WMoS4 (Pm) by PBE+D3(BJ) => atomic volume 17.6 A^3/atom
L11 NiCu by PET-OMat-S (machine-learned potential) => atomic volume 11.2 A^3/atom